{"formula": "NaAsS2", "sg": "No. 9", "xc": "r2SCAN", "electronic permittivity by r2SCAN": 5.38}
{"formula": "BaGeSi", "sg": "No. 11", "xc": "r2SCAN", "electronic permittivity by r2SCAN": 10.90}
{"formula": "Zr3Sn5O16", "sg": "No. 65", "xc": "r2SCAN", "electronic permittivity by r2SCAN": 4.27}
{"formula": "RbAlTe2", "sg": "No. 140", "xc": "r2SCAN", "electronic permittivity by r2SCAN": 5.43}